Computed values

Formula	Case	Theory	Remark	Minimum removal energy over the sites sampled, any ligands coming from the surface [eV]
Cl-covered Al(110) at a coverage of 17.8 Cl atoms/nm², starting from the clean surface	removal of one surface atom as AlCl(g), A = 0.90 nm² per surface cell	RPBE//r²SCAN+rVV10	not checked against measurements; a rebuilt layer, which a real surface needn't reach; an upper bound	1.54
initially bare Cu(111), after adsorbing 18.2 Br per nm²	removal of one surface atom as CuBr(g), 0.66 nm² cell	r²SCAN+rVV10	not checked against measurements; a rebuilt layer, which a real surface needn't reach; an upper bound	2.37
initially bare Si(100), with buckled dimers (p(2×2)), after adsorbing 5.1 Br per nm²	removal of one surface atom as SiBr(g), 1.18 nm² cell	RPBE//r²SCAN+rVV10	not checked against measurements; an upper bound	4.86
rearranged configuration of a-SiO2 with free surface OH after HCl adsorption at 4.1 molecules/nm²	removal of one surface atom as H2O(g), A = 1.45 nm² per surface cell	HSE06//r²SCAN+rVV10	not checked against measurements; a rebuilt layer, which a real surface needn't reach; an upper bound; one patch of a glass that a learned potential made	0.45